DFT results

Q: What does HSE06-D3(BJ)//r²SCAN+rVV10 give for the reaction O-H* + SiH3(nBu) → O-SiH2(nBu)* + H2 (SiH3(nBu) = butylsilane) on amorphous HfO$_{2}$ surface with an OH density of 6.7 nm⁻² (A = 1.19 nm² per cell) (remark: r2SCAN+rVV10 missed its lab check on barriers; a lower path may exist; one patch of a glass that a learned potential made)?
A: The reaction barrier from the adsorbed state is 1.24 eV and the E$_{TS}$ − E(separated reactants) is 0.19 eV.